Calculated properties

Within HSE06-D3(BJ)//r2SCAN+rVV10, the etch step *In + *AsH2 + HF(g) → *In-F + AsH3(g) (HF turning AsH2 into AsH3, with its F going to In; once the site has reacted with 2 HF) on clean (110) facet of In$_{0.5}$Ga$_{0.5}$As (lateral cell size: 1.46 nm²) (remark: its k-points omit Γ, so the gap may be too wide; the alloy is an ordered stand-in) is found to have a theoretical initial thin-slab band gap including surface states of 2.05 eV, an E$_{HOMO}$ (slab, before reaction, vs. vacuum) of -5.65 eV, an energy of the lowest unoccupied state of the initial slab, referenced to vacuum of -3.60 eV, a theoretical band gap E$_{g}$ of the thin slab after reaction (surface states included, any gas-phase product removed) of 2.04 eV, an E$_{HOMO}$ of the reacted slab (E$_{vac}$ = 0, any gas product removed) of -5.90 eV and a vacuum-referenced energy of the slab's lowest unoccupied state after reaction and desorption of any volatile product of -3.86 eV. β-Ga2O3 (C2/m) with Re on 8.33% of the Ga sites (3.2×10²¹ cm⁻³) (periodic array of neutral dopants, site beside 6 O, at the undoped r2SCAN lattice, site symmetry m) was studied in r2SCAN meta-GGA (remark: not checked against measurements), where its mean bond distance between the rhenium atom and its first neighbours equals 2.066 Å, its shortest distance from Re to an atom in its first coordination shell equals 2.015 Å, its maximum nearest-neighbour distance of Re equals 2.114 Å, its Re off-centering distance equals 0.04 Å, its magnetic moment per impurity atom equals 2.21 μB and its average nearest-neighbor distance of the replaced atom in the undoped crystal equals 1.998 Å. Within r2SCAN-D4//ωB97X-D3(BJ), the reactant complex of the gas-phase protolysis Pt(CH3)2CpF + HF → Pt(CH3)CpF2 + CH4 (singlet state) (remark: not checked against measurements) is found to have a 298 K enthalpy referenced to the isolated reactants of -66.2 kJ/mol. Within HSE06-D3(BJ)//r2SCAN+rVV10, the reaction Si-H* + Ge(NMe2)4 → Si-Ge(NMe2)3* + HNMe2 (ligand exchange on a hydrogen-ended surface) on 2×1-reconstructed Si(100) surface with each dimer atom capped by a single hydrogen atom (computational cell spanning 1.18 nm^2) (remark: not checked against measurements) is found to have a ΔE$_{ads}$ of the pre-reaction complex (negative when bound) of -0.76 eV, a reaction energy after byproduct desorption, relative to the separated reactants of -0.95 eV, an E(adsorbed products before desorption) − E(separated reactants) of -1.31 eV and a desorption energy E$_{des}$ of the gaseous product of 0.36 eV. bulk InAs (F-43m) in which 3.12% of the arsenic sites are occupied by tin (impurity density 5.6×10²⁰ cm⁻³) (regular array of uncharged dopant atoms, r2SCAN+rVV10-optimized cell of the undoped host, spin-orbit effects omitted) was studied in HSE06 on r2SCAN geometries (remark: this method missed its lab check), where its theoretical change in the gap between the host-like VBM and CBM on doping equals -0.120 eV. An O atom (of a hydroxyl; neighbours Zn at 2.01 Å (which has 4 O), Zn at 2.03 Å (3 O), Zn at 2.06 Å (4 O); H at 0.980 Å; 0.98 Å from the defect) at interstitial H (charge -1; as a hydroxyl; nearest metals Zn at 2.4 Å, Zn at 2.5 Å, Zn at 2.5 Å, Zn at 2.6 Å and Ga at 2.8 Å) in amorphous Ga-Zn oxide (Ga:Zn = 1:5) was studied in HSE06 on r2SCAN geometries (remark: such values missed their lab check; a learned potential made the glass; metals trap two of the electrons, and in HSE06 such forms are almost never as stable as charge +1; includes a lasting rearrangement of the glass), where its ¹⁷O quadrupolar coupling constant C_Q equals -5.15 MHz and its quadrupolar asymmetry equals 0.11. Within r2SCAN ΔSCF on r2SCAN+rVV10 geometries, a surface Cu atom (bonded to O, and to Cl of the adsorbate; 0.6 Å below the adsorbate-free surface's top heavy atom) beside reacted SiHCl3 (split into Cl2HSi (on Cu and O) and Cl (on Cu)) on pristine Cu$_{2}$O (111) facet (coverage = 0.81/nm2) (remark: its lab check passed, but had no case like this; another termination may be more stable; the surface is metastable, as it has a lower form; includes a rearrangement of the slab; its calibration, in a metal, may not carry over; other products may be lower; less sure for a transition metal in a compound) is found to have a Cu 2p3/2 core-level binding energy (CLBE, from the surface's pre-adsorption vacuum level, aligned to one measured peak) of 937.75 eV. Ti substituting for Al at the coincidence interface of RuAl(110) with Ti-terminated TiN(111) (most stable solute position, Γ = 1/1.64 atoms/nm², 13:21 interface supercell, twisted by 11.3°, TiN lattice strained 1.7% and -1.2%) was studied in r2SCAN meta-GGA (remark: an idealized interface, with no sites tried inside the TiN), where its distance between the titanium solute and its closest ruthenium neighbor equals 2.58 Å, its distance between the titanium solute and its closest aluminum neighbor equals 2.91 Å, its Q$_{Bader}$(Ti solute) equals 1.49 e and its site volume of the Ti solute from Voronoi tessellation equals 14.0 Å³. The reaction Si-C + HBr → Si-Br + H-C of one molecule with one Si-C bond in carbon-bridged OSG (SiCOH) with bridging CH$_{2}$:O = 1:3 (model Si$_{32}$C$_{16}$O$_{48}$H$_{32}$) (attack on Si bonded to 2 O and 2 C, cleaving one 1.87 Å bond to C that carries 2 H and 2 Si, at 108°, 108° and 120° to that bond, site chosen for low TS energy) was studied in PBE0-D3(BJ) on r2SCAN+rVV10 geometries (remark: the same calculation in r2SCAN+rVV10 missed its lab check on reaction energies; the glass is a bond-switching model), where its energy of reaction from the separated gas molecule and glass, negative when energetically favored equals 0.12 eV. Within RPBE ΔSCF on r2SCAN+rVV10 geometries, a C atom (in C9H15Pt; bonded to 3 H and Pt; 5.7 Å above the adsorbate-free surface's top heavy atom) of the adsorbed product of the step Pt(MeCp)Me3 → C9H15Pt* + H* (Pt(MeCp)Me3 dissociates at a C-H bond of the ring's methyl) on clean Pt(111) (coverage = 0.94/nm2) (remark: not checked against measurements; the program warned about the relaxation's electronic state; the product may have lower forms; a charge-transfer final state, so the main line may lie higher) is found to have a C 1s XPS chemical shift vs. C bonded to 3 H and Pt in gas-phase (MeCp)PtMe3 (adsorbate-free surface work function added) of 0.14 eV. An O atom (bonded to 1 In and 2 Ga; 2.69 Å from the defect) at an O vacancy with one H 3.0 Å away (charge -1; as H on metal; the missing O was bonded to 2 Ga and 1 Zn; the metals nearest to the vacant site are Zn at 1.8 Å, In at 2.0 Å, In at 2.5 Å, Ga at 3.3 Å and Ga at 3.5 Å) in amorphous phase of In-Ga-Zn-O with 2:3:1 cation stoichiometry was studied in LAK on r2SCAN geometries (remark: such values missed their lab check; a learned potential made the glass; metals trap two of the electrons, and in HSE06 such forms are almost never as stable as charge +1; includes a lasting rearrangement of the glass), where its ¹⁷O quadrupolar coupling constant C_Q equals 5.03 MHz. atomic I adsorbed on Ni/Si-terminated NiSi(111) precovered with 0.6 iPr-dad per nm² (1.54 nm² cell, iPr-dad: 1,4-diisopropyl-1,4-diazabutadiene) was studied in rev-vdW-DF2 (remark: this method missed its lab check on clean surfaces; the clean surface's cell may differ in width), where its E$_{ads}$ − E$_{ads}$(clean surface), positive if weaker equals -0.10 eV. Within TASK on r2SCAN geometries, InN in the P63mc structure containing 8.9×10²⁰ oxygen impurities per cubic centimeter on 2.78% of the nitrogen lattice positions (without spin-orbit coupling, periodic arrangement of neutral dopant atoms, undoped bulk r2SCAN cell dimensions) (remark: the same calculation in HSE06 missed its lab check) is found to have a c-axis electron conductivity mass of the pristine host under equivalent rigid-band n-type doping of 0.367 m₀ and a m$_{opt}$,⊥c (undoped host, RBA, matched electron concentration) of 0.403 m₀. an N vacancy with added 2 H near the interface of Al2O3 on Al0.25Ga0.75N(0001) (1.5 Å into the Al0.25Ga0.75N from interface 1, the Ga face, (0001), of Al0.25Ga0.75N against Al2O3) was studied in r2SCAN meta-GGA (remark: one site in one model; the defect moves or rebonds away from this site; not checked against measurements), where its total binding energy with respect to 2 isolated H atoms (positive = stable), with the charge state held at +1 equals 3.66 eV and its binding energy of 2 H atoms with respect to free atoms, positive for bound, Fermi level at the Al$_{0.25}$Ga$_{0.75}$N conduction-band edge equals 4.58 eV. Within HSE06 hybrid DFT, a Si vacancy near the Al$_{2}$O$_{3}$/Si(001) interface (0.4 Å into the Si from interface 2, the lower (001) face of Si against Al2O3, at a site bonded to 2 O + 2 Si) (remark: one site in one model; the carrier is trapped on other atoms nearby; its rebonding leaves an atom further out short of a bond; this method missed its lab check) is found to have a Fermi-contact term A$_{iso}$ for Si-29, atom of highest spin density, q = +1 of -199.8 MHz. gaseous P(NEt2)2(OH) (name: bis(diethylamino)(hydroxy)phosphine) was studied in binary-encounter-Bethe (BEB) theory on Hartree-Fock orbitals with an ωB97M-V threshold (remark: not checked against measurements), where its Maxwellian electron-impact ionization rate coefficient at T$_{e}$ = 2 eV equals 9.7e-16 m³/s, its Maxwellian electron-impact ionization rate coefficient at T$_{e}$ = 3 eV equals 6.3e-15 m³/s, its Maxwellian electron-impact ionization rate coefficient at T$_{e}$ = 5 eV equals 3.8e-14 m³/s and its Maxwellian electron-impact ionization rate coefficient at T$_{e}$ = 10 eV equals 2e-13 m³/s.